Calculations on one Xe atom in Si₂₇C₁₈O₄₅H₅₄ model of porous organosilicate glass (SiCOH) with two methyls for every three silicon atoms (at one cell's lowest site, centred 3.01 Å from the nearest atom of the undisturbed glass, closest contact Xe to H 3.25 Å, at rest) with r2SCAN+rVV10 (remark: the glass is a bond-switching model) yield a Bader atomic charge Q(Xe) of 0.02 e, a maximum atomic displacement of the glass of 0.32 Å and a strain energy E_strain of the host glass of 0.01 eV. Calculations on a Xe atom (bonded to Ti of the surface) of reacted XeF2 (split into Xe (on Ti) and 2 × F (on Ti)) on bare, unpassivated (001) surface of the C54 polymorph of TiSi₂ (coverage 0.64 per nm²) with r2SCAN on r2SCAN+rVV10 geometries (remark: the thin slab distorts; the surface is metastable, as it has a lower form; other products may be lower) yield a ground-state QTAIM charge of Xe of 0.02 e, a Bader charge of Xe with the core hole (hole charge included) of 0.81 e and a ΔN_Bader of the adsorbate (core-hole state minus ground state, overestimates charge transfer) of 0.25. Calculations on one Xe atom in sp²-bonded amorphous phase of BN (at one cell's bottleneck, in a ring of 7 B and 7 N atoms, centred 1.55 Å from the nearest atom of the undisturbed glass, closest contact Xe to B 2.44 Å, at the transition state) with r2SCAN+rVV10 (remark: the glass is a bond-switching model; bonds of the glass change) yield a Bader atomic charge Q(Xe) of 0.10 e, a maximum atomic displacement of the glass of 1.22 Å and a strain energy E_strain of the host glass of 3.00 eV. Calculations on a Xe atom (no bond to the surface) of reacted XeF2 (split into Xe (with no bond to the surface) and 2 × F (on Cu)) on Cu(111) (clean surface) (coverage 1.14 per nm²) with r2SCAN on r2SCAN+rVV10 geometries (remark: other products may be lower) yield a ground-state QTAIM charge of Xe of 0.04 e, a Bader charge of Xe with the core hole (hole charge included) of 0.85 e and a ΔN_Bader of the adsorbate (core-hole state minus ground state, overestimates charge transfer) of 0.27. With r2SCAN+rVV10, we obtain for one Xe atom in OSG network (SiCOH) of composition Si₃₂C₁₆O₄₈H₃₂ whose bridging units are 25% CH₂ (at one cell's lowest site, centred 3.44 Å from the nearest atom of the undisturbed glass, closest contact Xe to H 3.46 Å, at rest) (remark: the glass is a bond-switching model) a Bader atomic charge Q(Xe) of 0.02 e, a maximum atomic displacement of the glass of 0.03 Å and a strain energy E_strain of the host glass of 0.00 eV. Calculations on one Xe atom in amorphous SiCN:H with a hydrogen content of 39 at.% (simulation cell Si₃₆N₂₂C₂₈H₅₄) (at one cell's lowest site, centred 2.79 Å from the nearest atom of the undisturbed glass, closest contact Xe to H 2.84 Å, at rest) with r2SCAN+rVV10 (remark: the glass is a bond-switching model) yield a Bader atomic charge Q(Xe) of 0.02 e, a maximum atomic displacement of the glass of 0.08 Å and a strain energy E_strain of the host glass of 0.01 eV. Calculations on a Xe atom (no bond to the surface) of reacted XeF2 (split into Xe (with no bond to the surface), F (on P) and F (on In)) on InP(110) (clean surface) (coverage 0.68 per nm²) with r2SCAN on r2SCAN+rVV10 geometries (remark: other products may be lower) yield a ground-state QTAIM charge of Xe of 0.04 e, a Bader charge of Xe with the core hole (hole charge included) of 0.92 e and a ΔN_Bader of the adsorbate (core-hole state minus ground state, overestimates charge transfer) of 0.14. With r2SCAN+rVV10, we obtain for one Xe atom in amorphous SiCN:H with a hydrogen content of 21 at.% (simulation cell Si₄₆N₃₂C₂₆H₂₈) (at one cell's bottleneck, in a ring of 6 Si, 3 C and 3 N atoms, centred 1 Å from the nearest atom of the undisturbed glass, closest contact Xe to H 2.07 Å, at the transition state) (remark: the glass is a bond-switching model) a Bader atomic charge Q(Xe) of 0.03 e, a maximum atomic displacement of the glass of 3.00 Å and a strain energy E_strain of the host glass of 4.02 eV. Calculations on one Xe atom in hydrogenated amorphous SiC with 42 atomic percent hydrogen (simulated as Si₄₀C₄₄H₆₀) (at one cell's lowest site, centred 2.2 Å from the nearest atom of the undisturbed glass, closest contact Xe to H 2.53 Å, at rest) with r2SCAN+rVV10 (remark: the glass is a bond-switching model) yield a Bader atomic charge Q(Xe) of 0.04 e, a maximum atomic displacement of the glass of 0.34 Å and a strain energy E_strain of the host glass of 0.23 eV. With r2SCAN+rVV10, we obtain for one Xe atom in hydrogenated silicon nitride glass (SiN:H, H atomic fraction 20%) represented by Si₄₄N₆₂H₂₆ (at one cell's bottleneck, in a ring of 7 Si and 7 N atoms, centred 1.71 Å from the nearest atom of the undisturbed glass, closest contact Xe to H 2.51 Å, at the transition state) (remark: the glass is a bond-switching model; bonds of the glass change) a Bader atomic charge Q(Xe) of 0.03 e, a maximum atomic displacement of the glass of 1.37 Å and a strain energy E_strain of the host glass of 2.57 eV. With r2SCAN+rVV10, we obtain for one Xe atom in hydrogenated amorphous carbon (a-C:H) with 36% H (modelled as C96H54) (at one cell's bottleneck, in a ring of 24 C atoms, centred 1.79 Å from the nearest atom of the undisturbed glass, closest contact Xe to H 2.27 Å, at the transition state) (remark: the glass is a bond-switching model) a Bader atomic charge Q(Xe) of 0.06 e, a maximum atomic displacement of the glass of 0.93 Å and a strain energy E_strain of the host glass of 1.34 eV. Calculations on a Xe atom (no bond to the surface) of reacted XeF2 (split into Xe (with no bond to the surface), F (on Si) and HF (with H from the slab, with no bond to the surface)) on Si(111) with a full monolayer of H, one bound to each top Si atom (coverage 0.87 per nm²) with r2SCAN on r2SCAN+rVV10 geometries (remark: other products may be lower) yield a ground-state QTAIM charge of Xe of 0.01 e, a Bader charge of Xe with the core hole (hole charge included) of 0.98 e and a ΔN_Bader of the adsorbate (core-hole state minus ground state, overestimates charge transfer) of 0.05. Calculations on a Xe atom (no bond to the surface) of reacted XeF2 (split into Xe (with no bond to the surface) and 2 × F (on Al)) on amorphous Al2O3 with 7.2 F per nm² (coverage 0.90 per nm²) with r2SCAN on r2SCAN+rVV10 geometries (remark: one small patch, and a learned potential made the glass; the surface is metastable, as it has a lower form; other products may be lower) yield a ground-state QTAIM charge of Xe of 0.02 e, a Bader charge of Xe with the core hole (hole charge included) of 0.98 e and a ΔN_Bader of the adsorbate (core-hole state minus ground state, overestimates charge transfer) of 0.06. With r2SCAN+rVV10, we obtain for one Xe atom in SiO₂ glass (at one cell's bottleneck, in a ring of 7 Si and 7 O atoms, centred 2.19 Å from the nearest atom of the undisturbed glass, closest contact Xe to O 2.71 Å, at the transition state) (remark: a learned potential made the glass) a Bader atomic charge Q(Xe) of 0.05 e, a maximum atomic displacement of the glass of 0.56 Å and a strain energy E_strain of the host glass of 1.17 eV. Calculations on one Xe atom in BPSG with an atomic ratio B:P:Si = 3:2:14 (modeled as Si₂₈B₆P₄O₇₅) (at one cell's lowest site, centred 2.95 Å from the nearest atom of the undisturbed glass, closest contact Xe to O 3.18 Å, at rest) with r2SCAN+rVV10 (remark: the glass is a bond-switching model) yield a Bader atomic charge Q(Xe) of 0.04 e, a maximum atomic displacement of the glass of 0.26 Å and a strain energy E_strain of the host glass of 0.07 eV.